First-principles data

[rev-vdW-DF2] Nb3B2 (P4/mbm, no. 127): minimum B-B distance = 1.848 Å, minimum B-Nb distance = 2.453 Å, minimum Nb-Nb distance = 2.810 Å
[rev-vdW-DF2] Nb5B6 (Cmmm, no. 65): minimum B-B distance = 1.807 Å, minimum B-Nb distance = 2.373 Å, minimum Nb-Nb distance = 2.920 Å